Calculated properties

Calculations on CaRh5Sb2 (Immm) with r2SCAN meta-GGA yield a real part of the dielectric function at 633 nm of -6.8 and an imaginary relative permittivity (2nk) at 633 nm of 24.
Calculations on GaCa2SbP (P21/m) with r²SCAN+rVV10 yield a real part of the dielectric function at 633 nm of 9.9 and an imaginary relative permittivity (2nk) at 633 nm of 9.1.
Calculations on InMgSc (P-62m) with r2SCAN meta-GGA yield a real part of the dielectric function at 633 nm of -7.1 and an imaginary relative permittivity (2nk) at 633 nm of 24.
Calculations on ordered Ba0.75Sr0.25Al2 (R3m) with r2SCAN meta-GGA yield a real part of the dielectric function at 633 nm of -8.8 and an imaginary relative permittivity (2nk) at 633 nm of 18.